amorphous Al₂O₃ with 7.2 OH per 100 Å² of surface, Mo(CO)6 adsorbed on a full inhibitor layer of benzotriazole (bound by benzotriazole + OH* → C6H4N3* + H2O; 3.6 per nm²), less one molecule per cell,, 1.11 nm² cell by transition-state theory on HSE06-D3(BJ)//r2SCAN+rVV10 (remark: not checked against measurements; one patch of a glass that a learned potential made; the slab has a lower form; with estimated vibrations) → E_a(molecular desorption, 250 °C) in the Arrhenius rate law 0.61 eV, lg(k_des/s⁻¹), molecular desorption, T = 150 °C 9.1, lg(k_des/s⁻¹), molecular desorption, T = 250 °C 10.5, lg(k_des/s⁻¹), molecular desorption, T = 350 °C 11.5
amorphous SiO₂ with 4.1 OH per 100 Å² of surface, bis(ethylcyclopentadienyl)ruthenium adsorbed on a full inhibitor layer of methanesulfonic acid (bound by MeSO3H + OH* → CH3SO3* + H2O; 3.4 per nm²), 1.45 nm² cell by transition-state theory on r2SCAN+rVV10 (remark: not checked against measurements; one patch of a glass that a learned potential made; the slab has a lower form; with estimated vibrations) → E_a(molecular desorption, 250 °C) in the Arrhenius rate law 0.67 eV, log10 of the attempt frequency for molecular desorption in s⁻¹ at 250 °C 18.2, lg(k_des/s⁻¹), molecular desorption, T = 150 °C 10.3, lg(k_des/s⁻¹), molecular desorption, T = 250 °C 11.8, lg(k_des/s⁻¹), molecular desorption, T = 350 °C 12.8
bare W(110), (cyclopentadienyl)tris(dimethylamido)zirconium adsorbed on a full inhibitor layer of aniline (bound by aniline → C6H6N* + ½ H2; 2.0 per nm²), 1.48 nm² cell by transition-state theory on optB88-vdW//r2SCAN+rVV10 (remark: not checked against measurements; its electronic state is in doubt; with estimated vibrations) → E_a(molecular desorption, 250 °C) in the Arrhenius rate law 1.12 eV, lg(k_des/s⁻¹), molecular desorption, T = 150 °C 5.7, lg(k_des/s⁻¹), molecular desorption, T = 250 °C 8.2, lg(k_des/s⁻¹), molecular desorption, T = 350 °C 9.9
amorphous Si₃N₄ surface with 4.3 NH₂ nm⁻² and 4.3 NH nm⁻², MoO2Cl2 adsorbed on a full inhibitor layer of trichloro(propyl)silane (bound by Si(nPr)Cl3 + H* → SiC3H7Cl2* + HCl; 2.6 per nm²), less one molecule per cell,, 1.16 nm² cell by transition-state theory on optB88-vdW//r2SCAN+rVV10 (remark: not checked against measurements; one patch of a glass that a learned potential made; the slab has a lower form; with estimated vibrations) → E_a(molecular desorption, 400 °C) in the Arrhenius rate law 0.56 eV, lg(k_des/s⁻¹), molecular desorption, T = 250 °C 11.0, lg(k_des/s⁻¹), molecular desorption, T = 400 °C 12.2, lg(k_des/s⁻¹), molecular desorption, T = 550 °C 13.0
bare TiN(100) slab, H2O adsorbed on a full inhibitor layer of ethanol (bound by EtOH → C2H5O* + ½ H2; 6.7 per nm²), 1.78 nm² cell by transition-state theory on r2SCAN+rVV10 (remark: this method missed its lab check on layers' densities and losses; the reference surface relaxed to a lower form) → E_a(molecular desorption, 250 °C) in the Arrhenius rate law 0.99 eV, log10 of the attempt frequency for molecular desorption in s⁻¹ at 250 °C 17.1, lg(k_des/s⁻¹), molecular desorption, T = 150 °C 5.3, lg(k_des/s⁻¹), molecular desorption, T = 250 °C 7.6, lg(k_des/s⁻¹), molecular desorption, T = 350 °C 9.1, lg(k_des/s⁻¹), molecular desorption, T = 450 °C 10.2
clean Ru(0001), RuO4 adsorbed on a full inhibitor layer of trimethylamine (bound by NMe3 → C3H8N* + ½ H2; 3.2 per nm²), 1.57 nm² cell by transition-state theory on r2SCAN+rVV10 (remark: not checked against measurements; with estimated vibrations) → E_a(molecular desorption, 250 °C) in the Arrhenius rate law 4.31 eV, log10 of the attempt frequency for molecular desorption in s⁻¹ at 250 °C 17.7, lg(k_des/s⁻¹), molecular desorption, T = 150 °C -33.6, lg(k_des/s⁻¹), molecular desorption, T = 250 °C -23.8, lg(k_des/s⁻¹), molecular desorption, T = 350 °C -17.1
clean Mo(110), tricarbonyl(trimethylenemethane)ruthenium adsorbed on a full inhibitor layer of acetylacetone (enol) (bound by Hacac → C5H7O2* + ½ H2; 3.3 per nm²), less one molecule per cell,, 1.54 nm² cell by transition-state theory on r2SCAN+rVV10 (remark: not checked against measurements; it binds more strongly between the inhibitors; rates may be too high at low temperature; with estimated vibrations) → E_a(molecular desorption, 250 °C) in the Arrhenius rate law 0.83 eV, log10 of the attempt frequency for molecular desorption in s⁻¹ at 250 °C 20.0, lg(k_des/s⁻¹), molecular desorption, T = 150 °C 10.1, lg(k_des/s⁻¹), molecular desorption, T = 250 °C 12.0
amorphous HfO2 with 6.7 OH per nm², (cyclopentadienyl)tris(dimethylamido)zirconium adsorbed, 1.19 nm² cell by transition-state theory on ωB97M-V//r2SCAN+rVV10 (remark: not checked against measurements; includes a rearrangement of the surface; one patch of a glass that a learned potential made) → E_a(molecular desorption, 250 °C) in the Arrhenius rate law 1.76 eV, lg(k_des/s⁻¹), molecular desorption, T = 150 °C 1.3, lg(k_des/s⁻¹), molecular desorption, T = 250 °C 5.4, lg(k_des/s⁻¹), molecular desorption, T = 350 °C 8.1, lg(k_des/s⁻¹), molecular desorption, T = 450 °C 10.0